Calculated properties

Compound, Space group, Case, Method, Remark, Result
Ag10Au2AlSn3, Pmm2, close pair, HISS, doubtful: it includes the strain energy of another functional's geometry, pair binding energy (negative = bound) 0.119 eV
B1 InN, -, "Coᵢ×, 32 atoms/cell", B3LYP, "doubtful: the moment doesn't fit the electron count, so bands are partly filled on this k-mesh", M_tot per cell 1.25 Bohr magnetons; maximum site-projected spin moment 1.274 Bohr magnetons
AlFeMnV, F4̄3m, "Ge_Al, site fraction 1/8", DFT-PBEsol, -, substitution energy E_sub -0.18 eV
ZrNb3Ta2Au4, Amm2, -, r²SCAN+SOC, -, DOS within ~0.4 eV of EF 0.662 states/eV per atom